| Compound | Symmetry | System | Theory | ΔHf [eV per atom] | measured |
|---|---|---|---|---|---|
| LaCuTeS | P21/c | - | r2SCAN | -1.51 | - |
| tetragonal YIn(PO4)2 | #119 | - | r2SCAN | -2.75 | - |
| NaLaW2O8 | I-4 | - | HSE06 | -2.56 | - |
| orthorhombic disilicon dinitride oxide (Si2ON2) | #36 | - | PBEsol | -1.73 | formation enthalpy -887.5 kJ/mol (sinoite, 298.15 K) |
| monoclinic FeCo3B4 | #6 | - | r2SCAN | -0.26 | - |
| Cd2Si2As3P | C2 | - | r2SCAN | -0.22 | - |
| MgNiGe | Pnma | - | r2SCAN+rVV10 | -0.37 | - |
| SiTe2 | P-3m1 | - | LDA | 0.03 | - |
| monoclinic TiTa | #11 | - | r2SCAN | 0.05 | - |
| monoclinic Ga2Si2O7 | #12 | - | HSE06 | -2.42 | - |
| monoclinic NaGaP | #12 | - | HSE06 | -0.46 | - |
| orthorhombic SrAg2SnS4 | #23 | - | r2SCAN+rVV10 | -0.88 | - |
| tetragonal lithium calcium silicate (Li2CaSiO4) | #121 | - | r2SCAN+rVV10 | -2.96 | - |
| hexagonal TaMoSe4 | #187 | - | optB86b-vdW | -0.74 | - |
| rhombohedral Mg4HgS5 | #160 | - | r2SCAN+rVV10 | -1.35 | - |
| Mn4Co5Ga | R-3m | - | r2SCAN | -0.16 | - |
| Mo2SeS3 | P3m1 | - | r2SCAN+rVV10 | -0.93 | - |
| orthorhombic Sm3GaS6 | #36 | - | r2SCAN | -2.02 | - |
| Sr2PtZnGa2 | Cm | no spin | r2SCAN | -0.63 | - |
| orthorhombic Th2Au3Al4Si2 | #65 | - | r2SCAN | -0.73 | - |
| hexagonal DyMgAl | #189 | - | r2SCAN | -0.36 | - |
| hexagonal Ba2Ni2I | #187 | - | r2SCAN | -0.64 | - |
| orthorhombic ScCoP | #62 | - | r2SCAN | -1.15 | - |
| rhombohedral Y4C2F | #166 | - | HSE06 | -1.09 | - |
| tetragonal YZrPd6 | #123 | - | r2SCAN | -0.88 | - |
| alpha-cesium monoantimonide | - | - | r2SCAN | -0.62 | - |
| trigonal In2Te | #164 | - | r2SCAN | -0.28 | In2Te (phase not stated): formation enthalpy -0.275 eV/atom (298 K) |
| Pu2ZnGa3 | P63/mmc | - | r2SCAN | -0.49 | - |
| zircon-type terbium chromate(V) | - | - | r2SCAN | -2.85 | - |
| rhombohedral Na7SbO6 | #146 | - | r2SCANh | -1.58 | - |
| Pt3Ag2 | R-3m | - | r2SCAN+rVV10 | -0.04 | - |
| TlIn5S7 | P21/m | - | r2SCAN+rVV10 | -0.75 | - |